DFT results

* orthorhombic SrBi2Ta2O9 (Cmc21), Ga-on-Bi substitution: DFT-r2SCAN Q_Bader(Ga), q = 0 1.96 e, Q_Bader(Ga), q = -2 0.78 e
* (001)-oriented TiO2/HfO2 superlattice in the rutile structure, 3 and 3 cation planes in turn, stress-free, space group Pm, the ideal rutile cell's axes a ≤ b, single domain at 0 K and fixed strain: DFT-PBEsol (remark: the same calculation in r2SCAN+rVV10 missed its lab check; functionals give different space groups; the cell is polar, so this may be a frozen ferroelectric's response; undoped rutile TiO2 comes out much too soft) finite-field dielectric constant along the stacking direction between ±1 MV/cm 68.8, polarization change ΔP⊥ under 1 MV/cm applied normal to the layers 6.00 μC/cm², out-of-plane ESD at 1 MV/cm 2.97 J/cm³
* transition state of the gas-phase reaction CH3C(O)OH + SiH(NH2)3 → H2 + Si(NH2)3(OC(O)(CH3)), singlet path; second reactant: a molecular model of a hydride on nitride; surface modeled: silicon nitride: ωB97X-D3(BJ) imaginary-mode wavenumber (magnitude) 140 1/cm, q_Hirshfeld (first reactant fragment) 0.15 e
* wurtzite AlN, K-on-Al substitution, defects of charge -2 at 1×10²⁰ cm⁻³, no scattering by free electrons or holes, mean over crystal directions: r²SCAN + T-matrix and Boltzmann transport (remark: this method missed its lab check on dopants that give free carriers; the defect's scattering is probably a little low) lattice thermal conductivity at 300 K with a boundary scattering length of 20 nm 26.4 W/(m K), lattice thermal conductivity at 300 K with a boundary scattering length of 100 nm 50.5 W/(m K), lattice thermal conductivity at 300 K with a boundary scattering length of 1000 nm 76.6 W/(m K)
* complexation reaction [MoF3(H2O)3] + F⁻ ⇌ [MoF4(H2O)2]⁻ + H2O in aqueous solution: PBE0-D3(BJ)/SMD//B3LYP-D4 with no outer waters (remark: the same calculation in ωB97M-V/SMD missed its lab check; the method's mean absolute error on like measurements is 8.8 log units) lg K for complex formation at 25 °C 13.1
* single H substituting for one O in amorphous In–Ga oxide of composition In:Ga = 2:1, q = +1, H–Ga = 1.65 Å, H–In = 2.18 Å, nearest O at 2.38 Å from H: DFT-r2SCAN (remark: a learned potential made the glass; this method's wavenumbers just missed their lab check) wavenumber of the stiffest harmonic H mode 1578 1/cm, Bader charge on H -0.44 e
* clean Si(001)-(2×1) surface, εxx = εyy = −3.0%, reaction 2 Sb (top layer) → Sb2(g) + a dimer vacancy (desorption of a group V dimer) at the two atoms of one dimer (bare Sb and bare Sb), surface supercell of 2.22 nm²: RPBE//r²SCAN+rVV10 (remark: not checked against measurements; a structure isn't fully relaxed; its electronic state is in doubt) net reaction energy to the desorbed, separated products 3.65 eV
* amorphous In-Ga-Zn oxide (In:Ga:Zn = 1:3:6), Ga atom (bonded to 4 O; to 5 O without the defect; 2.86 Å from the defect) at an O vacancy (charge +2; the missing O was bonded to 1 Ga and 3 Zn; nearest metals Zn at 2.1 Å, Zn at 2.4 Å, Ga at 2.5 Å, Ga at 2.9 Å and Zn at 3.2 Å): DFT-r2SCAN (remark: not checked against measurements; a learned potential made the glass; the structure isn't a minimum in HSE06; includes a lasting rearrangement of the glass; without the cell's charged background, about 0.2 eV higher per unit of positive charge; with the core hole its sign may differ) Ga 1s binding energy shift in the initial-state approximation, relative to the Ga mean in the pristine film -0.03 eV, initial-state Ga 1s core-level binding energy shift relative to the same atom in the defect-free structure -0.02 eV
* gaseous Mo(CO)6, name: hexacarbonylmolybdenum: ωB97M-V//ωB97X-D3(BJ) change in cation energy upon geometry optimization from the neutral structure -0.36 eV
* reaction CuI* + SiH3* → Cu* + SiH3I* on Cu(111): rev-vdW-DF2 (remark: this method puts whole depositions too far uphill) ΔE of reaction with adsorbates at infinite separation 0.99 eV
* production of SH⁻ plus Ta(SH)2 by dissociative attachment of a free electron to vapor-phase Ta(SH)3: B2GP-PLYP-D3(BJ)//ωB97X-D3(BJ) (remark: not checked against measurements; a ground state's spin is unsure; spin-contaminated; the neutral has a lower form) thermodynamic threshold (T = 0 K) 1.83 eV
* reaction of adsorbed Cp with adsorbed atomic O to form adsorbed cyclo[CCHCHCHCH] and adsorbed OH on Rh(211): optB88-vdW//rev-vdW-DF2 (remark: not checked against measurements) ΔE of reaction with adsorbates at infinite separation 0.12 eV
* wz-AlN with a cation-site Gd concentration of 16.7%, (0001) epitaxial film, biaxial strain of +1%, alloy modelled by one Al40Gd8N48 SQS, spatially uniform P reversal passing through hexagonal BN-like layers: r²SCAN+rVV10 (remark: not checked against measurements) transition-state energy for polarization switching, relative to the initial polar state 368.8 meV per formula unit, energy of the switched state referenced to the as-built state, dopants staying on the same sites 6.2 meV per formula unit
* CH3C(N)N* → CH3CN* + N* on Co(0001): rev-vdW-DF2 (remark: not checked against measurements) ΔE of reaction with adsorbates at infinite separation -0.34 eV
* bare Ru(0001), reaction Hf(NEtMe)4 → Hf(NEtMe)3* + NEtMe* (Hf(NEtMe)4 = tetrakis(ethylmethylamido)hafnium) at a full inhibitor layer of 3-hexyne (bound by hexyne → C6H9* + ½ H2; 3.2 per nm²), less one molecule per cell,, 1.57 nm² cell, gas at 10 Pa: transition-state theory on r²SCAN+rVV10 (remark: not checked against measurements; a structure isn't fully relaxed; from a constrained structure, not a true saddle; the final products' energy is unknown; with estimated vibrations) log₁₀ of the net reaction rate per surface site (s⁻¹) at 150 °C, side reactions ignored -23.2, log₁₀ of the net reaction rate per surface site (s⁻¹) at 250 °C, side reactions ignored -20.1, log₁₀ of the net reaction rate per surface site (s⁻¹) at 350 °C, side reactions ignored -17.9
* Co(OAc)2(g) dissociating to Co(OAc)(g) and OAc(g): PBE0-D3(BJ)//ωB97X-D3(BJ) (remark: not checked against measurements) 0 K bond dissociation energy 4.73 eV
* Ca and Hf co-doped wurtzite AlN (16.7% and 16.7% of cation sites, respectively), (0001) layer biaxially strained by 0%, one Al32Ca8Hf8N48 quasirandom cell, no configurational averaging: r²SCAN+rVV10 (remark: this method missed its lab check) kt^2 10.9 %
* anatase TiO2 with 1 Ga for Ti and 1 Cl for O in 8 formula units, lowest arrangement found, stress-free: HSE06 on r²SCAN+rVV10 geometries (remark: the same calculation in r2SCAN+rVV10 missed its lab check; these methods wrongly put other TiO2 phases below rutile) relative energy (rutile = 0) -41.6 meV per formula unit
* cubic Ge (Fd-3m), Zn dopant on the Ge lattice site at the Shockley partial with 30° between its line and Burgers vector, Burgers vector 1/6⟨112⟩, line along ⟨110⟩, glide plane (111), core structure: glide set, with its core atoms paired along the line, one defect per 16.1 Å of line: DFT-r2SCAN (remark: this method missed its lab check in Si) binding energy to the dislocation (positive = attractive) at a Fermi level 0.09 eV above the VBM 0.50 eV, binding energy to the dislocation (positive = attractive) at a Fermi level 0.23 eV above the VBM 0.35 eV
* Ru substituting for Sc at the Σ5 (210)[001] symmetric tilt grain boundary in L1_2-Al3Sc, one segregated atom for every 1.12 nm² of boundary: RPBE (remark: not checked against measurements) min E_seg vs. substitutional solute in bulk Al3Sc (E_seg < 0: segregation favored) -0.62 eV
* alpha-Al2O3 (R-3c), N on O's site, charge +3, atom: Al with 5 O at 1.77 to 2.02 Å and 1 N at 2.09 Å, 2.1 Å from the defect: HSE06 ΔSCF on r²SCAN geometries (remark: such values missed their lab check, which had only other elements) Al 2p XPS chemical shift relative to the defect-free host 1.62 eV
* a-SiO2 terminated by OH at an areal density of 4.1 nm⁻², band of the rock of CH2 bonded to C and N (mixed with the rock of CH3 bonded to C; the lower in wavenumber of 2 such; 3 modes per cell) at the reacting site after the step O-H* + Hf(NEtMe)4 → O-Hf(NEtMe)3* + HNEtMe, simulation cell of 1.5 nm²: r²SCAN+rVV10 (remark: such values missed their lab check in r2SCAN+rVV10; one small patch, and a learned potential made the glass; the product may have lower forms) intensity-weighted harmonic frequency ΣI_iω_i/ΣI_i 798 1/cm, harmonic wavenumber with deuterium substituted for hydrogen 591 1/cm
* pristine W(110) compared to a-SiO2 with a surface OH density of 4.1 per nm², initial uptake of triethylaluminium with no inhibitor, at 10 Pa precursor: transition-state theory on rev-vdW-DF2//r²SCAN+rVV10 (no better than guessing on published processes) (remark: this method missed its lab check on sticking probabilities; first steps on ideal surfaces, not a film's selectivity; one patch of a glass that a learned potential made; the slab has a lower form; this approach missed its lab check on selectivity; uptake on W(110) may be too high) log10 of the W(110)/SiO2 uptake rate ratio at 150 °C 0.0, log10 of the W(110)/SiO2 uptake rate ratio at 250 °C 0.0, log10 of the W(110)/SiO2 uptake rate ratio at 350 °C 0.1
* V_O defect in the vicinity of the interface between Al2O3 and the As-terminated (001) surface of In0.5Ga0.5As, 1.0 Å into the amorphous Al2O3 from interface 1, the upper As-terminated (001) face of In0.5Ga0.5As against Al2O3, total charge 0, reaction: the O vacancy + H2 → 2 H on its cations: HISS (remark: one path at one site in one model; the products have a lower arrangement; not checked against measurements) reverse energy barrier 1.54 eV, ΔE = E_final − E_initial -0.84 eV